Computed values

compound; case; method; remark; avg. bond length (stretching bonds) [Å]; k∥ (Cartesian, interatomic, along the bond) [eV/Å²]; relative contribution of the named vibration to the band [%]
Si(100)-(2×1), with one OH and one H on each dimer, and every OH on the same side of the row; "band of the Si-O stretch of O bonded to Hf and Si (mixed with the antisymmetric Hf-O stretch of O bonded to Hf and Si; the lower in wavenumber of 2 such; one mode per cell) at the reacting site after the step O-H* + O-HfCl3* → (O)2HfCl2* + HCl (earlier: HfCl4 binds at O-H and loses Cl as HCl), 1.2 nm² cell"; r2SCAN+rVV10; the product may have lower forms; 1.671; 20.0; 73